{"formula": "sodium manganese iron oxide NaMnFeO4", "sg": "Pmmn, #59", "xc": "DFT (r2SCAN)", "remark": "the magnetic order is undecided", "magnetic moment [μ_B/atom]": 0.00}